Computed values

At the DFT-r2SCAN level, Ti6MoGa (space group P-6m2) shows a magnetic moment per atom of 0.00 μB/atom.
At the r2SCAN+rVV10 level, Cs₂PoI₄ (space group I4/mmm, #139) shows an electron occupation of the 5p subshell per cesium atom of 6.0, a centre of gravity of the occupied Cs 5p states with respect to the top of the valence band of -7.95 eV, an electron occupation of the 6p subshell per polonium atom of 3.7, a centre of gravity of the occupied Po 6p states with respect to the top of the valence band of -2.22 eV, an electron occupation of the 5p subshell per iodine atom of 5.5 and a centre of gravity of the occupied I 5p states with respect to the top of the valence band of -1.85 eV.